Calculated properties

| formula | space group | method | ΔHf [eV atom⁻¹] |
|---|---|---|---|
| InGa3AsP3 | R3m, rhombohedral | DFT-HSE06 | -0.43 |
| ZrTaV10 intermetallic | C2/m, monoclinic | DFT-PBEsol | 0.09 |